Calculated properties

At the r²SCAN+rVV10 level, Lu3HgSn6 in No. 65 shows a mass density of 9.85 g/cm³, a ΔE vs. competing phases of 15 meV/atom, a cohesive energy per atom of 4.02 eV atom⁻¹ and a DOS at the Fermi level of 0.39 per eV per atom.

At the r2SCAN level, Pb3TiO5 in No. 4 shows a bulk elastic modulus of 25 GPa.

At the HSE06 level, In2HfBr6 in No. 148 shows a theoretical band gap E_g of 3.37 eV.

At the r2SCAN level, Ta4BS5 in No. 12 shows a formation enthalpy of -1.15 eV atom⁻¹.

At the r2SCAN level, InSiO3 in No. 162 shows a mean atomic volume of 13.3 A^3/atom.

According to r2SCAN, Sc4V23Ge24Sb in No. 5 has a net magnetization of 0.00 Bohr magnetons per atom.

According to r2SCAN, AgTi15N8 in No. 8 (non-spin-polarized) has a mass density of 5.22 g/cm³, a cohesive energy per atom of 5.93 eV atom⁻¹ and a DOS at the Fermi level of 0.50 per eV per atom.

At the r2SCAN level, Zr3Te2S4 in No. 156 shows a mass density of 4.52 g/cm³, a ΔE vs. competing phases of 13 meV/atom, a cohesive energy per atom of 5.25 eV atom⁻¹ and a DOS at the Fermi level of 0.10 per eV per atom.

According to r2SCAN, the (010) face of MgZn3O4 in No. 31 has a r2SCAN energy change on adsorption of H2 without dissociation of -0.15 eV.

When CdTe (phase not stated) is measured, the band gap is 1.5 eV (bulk crystal). At the r²SCAN+rVV10 level, cadmium telluride in No. 180 shows a theoretical band gap E_g of 0.64 eV.

At the BEEF-vdW against the same mixture relaxed again level, SrAl4O7 in C2/c (compare: mixture) shows a BEEF-vdW decomposition energy ΔE_d (compound minus competing-phase mixture) of -15 meV/atom.

According to r2SCAN, HfNb8B12 in No. 71 has a net magnetization of 0.00 Bohr magnetons per atom.